With DFT-r2SCAN, we obtain for tetragonal Pd7GaP2Te2 (I4/mmm) an interband imaginary permittivity ε″ at 0.5 eV of 25, an interband imaginary permittivity ε″ at 0.75 eV of 29, an interband imaginary permittivity ε″ at 1 eV of 38, an interband imaginary permittivity ε″ at 1.25 eV of 44, an interband imaginary permittivity ε″ at 1.5 eV of 45 and an interband imaginary permittivity ε″ at 2 eV of 26.

Calculations on monoclinic K2NaUBr6 (potassium sodium uranium bromide) (P2_1/c) with r2SCAN+U shifted to the HSE06 gap yield a threshold energy for direct absorption of 1 per micrometer of 3.20 eV, a calculated absorption threshold measured from the band-gap energy of 0.04 eV, a threshold energy for direct absorption of 10 per micrometer of 3.35 eV, a direct optical absorption coefficient α at λ = 589 nm of 0.00 per μm and an ideal PCE at 0.5 μm absorber thickness (direct transitions only) of 2.2 %.

With DFT-r2SCAN, we obtain for Zr4TiFe5 (P4/mmm) a Zr 4d projected DOS at the Fermi level (states/eV per Zr atom) of 0.44, a Ti 3d projected DOS at the Fermi level (states/eV per Ti atom) of 0.68 and a Fe 3d projected DOS at the Fermi level (states/eV per Fe atom) of 0.94.

With DFT-r2SCAN, we obtain for tetragonal Zr4SiAs (P4/mcc) a ρλ along the worst axis of 63.2 ×10⁻¹⁶ Ω m².

Calculations on monoclinic HfTiPd4 intermetallic (C2/m) with DFT-r2SCAN yield a mean Bader effective charge Q_B of Hf of 1.77 e, a mean Bader effective charge Q_B of Ti of 1.53 e and a mean Bader effective charge Q_B of Pd of -0.82 e.

Calculations on monoclinic AuInGa2 intermetallic (P2_1/m) with DFT-r2SCAN yield a D(E_F) of 0.32 per eV per atom.

With DFT-r2SCAN, we obtain for monoclinic Ca4Y3S8 (calcium yttrium sulfide) (C2/m) an average Bader volume per Ca atom of 12.9 Å³, an average Bader volume per Y atom of 15.1 Å³ and an average Bader volume per S atom of 31.6 Å³.

With DFT-r2SCAN, we obtain for orthorhombic ReFeP (rhenium iron phosphide) (Pnma) a Re 5d orbital occupancy per atom of 6.0, a mean energy of the filled rhenium 5d states measured from the Fermi level of -3.63 eV, a Fe 3d orbital occupancy per atom of 7.0, a mean energy of the filled iron 3d states measured from the Fermi level of -2.57 eV, a P 3p orbital occupancy per atom of 3.5 and a mean energy of the filled phosphorus 3p states measured from the Fermi level of -6.57 eV.

With DFT-HSE06, we obtain for monoclinic Ag2PbRuBr8 (silver lead ruthenium bromide) (P2/m) a calculated smallest direct band-gap energy E_g,dir of 0.47 eV.

With DFT-r2SCAN, we obtain for cubic LiRaLaTeO6 (F-43m) an average Bader volume per Li atom of 3.0 Å³, an average Bader volume per Ra atom of 22.5 Å³, an average Bader volume per La atom of 19.6 Å³, an average Bader volume per Te atom of 8.1 Å³ and an average Bader volume per O atom of 13.2 Å³.

Calculations on monoclinic Ag3PoF7 (Cm) with r2SCAN+SOC yield a r2SCAN E_g w/ SOC of 2.34 eV.

With r2SCAN+U, we obtain for orthorhombic CsNpNbO6 (cesium neptunium niobium oxide) (Imma) a max. atomic-sphere spin moment m_s of 1.05 μ_B and an altermagnetic stabilisation energy, min E_other − min E_AM of -1.4 meV per magnetic atom.

With DFT-r2SCAN, we obtain for WFeCo2 (Fm-3m) a D(E_F) of 0.57 per eV per atom.

With DFT-r2SCAN, we obtain for cubic NbW2Cr intermetallic (F-43m) a Nb 4d projected DOS at the Fermi level (states/eV per Nb atom) of 0.25, a W 5d projected DOS at the Fermi level (states/eV per W atom) of 0.34 and a Cr 3d projected DOS at the Fermi level (states/eV per Cr atom) of 0.83.

With DFT-r2SCAN, we obtain for monoclinic YNi3ZnAl intermetallic (P2/m) an Y 4d projected DOS at the Fermi level (states/eV per Y atom) of 0.71, a Ni 3d projected DOS at the Fermi level (states/eV per Ni atom) of 0.52, a Zn 3d projected DOS at the Fermi level (states/eV per Zn atom) of 0.019 and an Al 3p projected DOS at the Fermi level (states/eV per Al atom) of 0.46.

Calculations on orthorhombic RbGaGeSe3 (Cmcm) with r2SCAN+SOC yield a r2SCAN E_g w/ SOC of 0.59 eV.